[PBEsol] ordered Ga0.4Al0.6As (C2), neutral arsenic on the aluminum site (site 2 of 2), relative to the pure elements, supercell of 40 atoms: formation energy = 2.26 eV
[PBEsol] Rb2ThPbS4 (rubidium thorium lead sulfide) (P2/m), neutral lead on the thorium site, relative to the pure elements, supercell of 32 atoms (remark: doubtful): formation energy = 6.33 eV
[optPBE-vdW] TaNb7N5 (tantalum niobium nitride) (Amm2), neutral vacancy on the nitrogen sublattice (next to 6 Nb), relative to the pure elements, supercell of 26 atoms (remark: doubtful: it includes the strain energy of another functional's geometry): formation energy = 2.61 eV
[LDA] In2AlAs3 (indium aluminum arsenide) (P-3m1), neutral aluminum on the arsenic site (next to 6 In), relative to the pure elements, supercell of 24 atoms (remark: doubtful: it includes the strain energy of another functional's geometry): formation energy = 0.75 eV
[optB88-vdW] Tl2PbZrS4 (thallium lead zirconium sulfide) (C2/c), neutral zirconium on the lead site, relative to the pure elements, supercell of 32 atoms (remark: doubtful: it includes the strain energy of another functional's geometry): formation energy = -1.09 eV
[PBEsol] MgNi9Sb2 (magnesium nickel antimonide) (P4/mmm), neutral nickel on the magnesium site, relative to the pure elements, supercell of 48 atoms: formation energy = 0.87 eV
[LDA] MgCd2Zn3S6 (magnesium cadmium zinc sulfide) (P3m1), neutral magnesium on the zinc site (site 2 of 3), relative to the pure elements, supercell of 48 atoms (remark: doubtful: it includes the strain energy of another functional's geometry): formation energy = -1.40 eV
[HSE06] AgInGeO4 (I-4), neutral silver on the germanium site, relative to the pure elements, supercell of 28 atoms (remark: doubtful: it includes the strain energy of another functional's geometry): formation energy = 9.16 eV
[PBEsol] Ti3MoRuCo (P4mm), neutral Co-on-Ru antisite, 24-atom cell, from the pure elements: formation energy = 0.68 eV
[vdW-DF3-opt2] YScN2 (yttrium scandium nitride) (C2/m), neutral scandium self-interstitial, relative to the pure elements, supercell of 32 atoms: formation energy = 4.89 eV
[HSE06] Sn3Ge2Si2 (P1), neutral vacancy on the tin sublattice (next to 1 Ge and 3 Sn), relative to the pure elements, supercell of 28 atoms (remark: doubtful: it includes the strain energy of another functional's geometry): formation energy = 1.62 eV
[OFR2] Mo6PtAg intermetallic (Pm-3), neutral silver on the platinum site, relative to the pure elements, supercell of 32 atoms (remark: doubtful: it includes the strain energy of another functional's geometry): formation energy = 1.99 eV
[PET-OMat-S (machine-learned potential)] ordered Hg0.5Zn0.5C2N2Se2 (P1), neutral selenium self-interstitial, relative to the pure elements, supercell of 28 atoms: formation energy = 0.91 eV
[PBEsol] Y3AlO6 (yttrium aluminum oxide) (R-3), neutral vacancy on the yttrium sublattice, relative to the pure elements, supercell of 40 atoms: formation energy = 13.31 eV
[r²SCAN] Nb3Pd intermetallic (Pm-3n), neutral vacancy on the palladium sublattice, 32-atom supercell, Nb-rich conditions: formation energy = 3.09 eV
[optB88-vdW] Sc6GeAs2Te3 (P-1), neutral germanium on the scandium site (next to 3 As and 3 Te), relative to the pure elements, supercell of 36 atoms (remark: doubtful: it includes the strain energy of another functional's geometry): formation energy = 2.87 eV
[PET-OMat-S (machine-learned potential)] Zr4AuGa (P4/mcc), neutral Au-on-Zr antisite, 24-atom cell, from the pure elements: formation energy = 0.07 eV
[r²SCAN] HfNi11P (hafnium nickel phosphide) (C2/m), neutral vacancy on the nickel sublattice (next to 8 Ni and 2 P), relative to the pure elements, supercell of 26 atoms: formation energy = 0.68 eV
[vdW-DF-cx] RuRh3 intermetallic (Pm-3m), neutral vacancy on the ruthenium sublattice, 32-atom supercell, Rh-rich conditions (remark: doubtful: it includes the strain energy of another functional's geometry): formation energy = 1.65 eV
[HSE06] KBi2SbO6 (R3), neutral Bi vacancy (site 1 of 2), 40-atom cell, from the pure elements (remark: doubtful: it includes the strain energy of another functional's geometry): formation energy = 4.77 eV
[PBEsol] NbMnCoGa (F-43m), neutral Ga vacancy, 32-atom cell, from the pure elements: formation energy = 4.21 eV
[SevenNet-l3i5+D3(BJ) (machine-learned potential)] In5GaAs3Sb3 (P3m1), neutral indium self-interstitial, relative to the pure elements, supercell of 36 atoms: formation energy = 1.52 eV
[HSE06] Ga2AlPSb2 (I-4m2), neutral Ga-on-Sb antisite, 30-atom cell, from the pure elements (remark: doubtful: it includes the strain energy of another functional's geometry): formation energy = 2.04 eV
[PBEsol] Ba2ZnIn3Ga4 intermetallic (P-4m2), neutral vacancy on the gallium sublattice (site 1 of 3), relative to the pure elements, supercell of 30 atoms: formation energy = 0.74 eV
[LDA] Ga3Al4P2As5 (I-4m2), neutral vacancy on the gallium sublattice (next to 2 As and 2 P), relative to the pure elements, supercell of 28 atoms (remark: doubtful: it includes the strain energy of another functional's geometry): formation energy = 4.02 eV
[PET-OMat-S (machine-learned potential)] Sc3FeGa3Sn2 (P-62m), neutral Ga-on-Sc antisite, 27-atom cell, from the pure elements: formation energy = 1.90 eV
[r²SCAN] ScPdNi2 intermetallic (P4/mmm), neutral vacancy on the nickel sublattice, relative to the pure elements, supercell of 32 atoms (remark: doubtful): formation energy = 1.24 eV
[LDA] CsAgZrF6 (cesium silver zirconium fluoride) (P312), neutral fluorine self-interstitial, relative to the pure elements, supercell of 27 atoms (remark: doubtful: it includes the strain energy of another functional's geometry): formation energy = -1.43 eV
[r2SCAN+SOC] CaLa2SbN (P4/mmm), neutral N vacancy, 40-atom cell, from the pure elements: formation energy = 3.90 eV
[PET-OMat-S (machine-learned potential)] Co6AlGe (P4/mmm), neutral Co-on-Ge antisite, 32-atom cell, from the pure elements: formation energy = 0.66 eV
[PBEsol] Nb2Mn3Ir intermetallic (P63/mmc), neutral vacancy on the manganese sublattice, relative to the pure elements, supercell of 36 atoms (remark: doubtful: the cells may be in different spin or electronic states, so their differences needn't come from the stated change): formation energy = 2.64 eV
[PBEsol] ScPd14Zn intermetallic (P4/mmm), neutral vacancy on the palladium sublattice (site 4 of 5), relative to the pure elements, supercell of 32 atoms: formation energy = 1.38 eV